Simulation summary

GaAs, Taᵢ, charge +2, spin 3/2, about Td symmetry
functional: PBEsol on HSE06 geometries
spin population summed over all As atoms: 0.93 electrons
spin population summed over all Ga atoms: 0.51 electrons
spin population summed over all Ta atoms: 1.56 electrons